When chalcopyrite GeP<sub>2</sub>Zn is calculated with DFT (PBEsol), the hole mass (harmonic mean over directions) is 0.201 m_e. As measured, it has a hole mass of 0.5 m_e (chalcopyrite).